Within DFT-r2SCAN, a neutral La self-interstitial in GeLaPRu₂ [I4mm] (simulation box of 25 atoms) is found to have a density of states within about 0.4 eV of the Fermi energy of 0.376 states/eV per atom.

As₃SSn₄ [Cmmm] was studied in v2-sregTM (remark: doubtful: the cell's symmetry or starting geometry may have kept it from a lower structure), where its density of states within about 0.4 eV of the Fermi energy equals 0.418 states/eV per atom.

Within HSE03, La3InGa [Fmmm] is found to have a density of states within about 0.4 eV of the Fermi energy of 0.738 states/eV per atom.

Within DFT (LDA), the neutral N interstitial in Sb₅SeY₆ [C2/m] (simulation box of 36 atoms) is found to have a density of states within about 0.4 eV of the Fermi energy of 0.208 states/eV per atom.